Calculated properties

ZnEt2 adsorbed on a free sheet of graphene, coverage 0.77 per nm², intact by rev-vdW-DF2//r²SCAN+rVV10 (remark: not checked against measurements) → adsorption energy (negative if bound) -0.47 eV
(100) surface of HfF₄, reaction Hf* + 4 F* + 2 Sn(acac)2(g) → Hf vacancy + HfF2(acac)2(g) + 2 SnF(acac)(g) at a top Hf atom (originally bonded to 6 F), 1.52 nm² cell by rev-vdW-DF2//r²SCAN+rVV10 (remark: r2SCAN+rVV10 missed its lab check on which materials etch) → overall reaction energy per atom removed 1.82 eV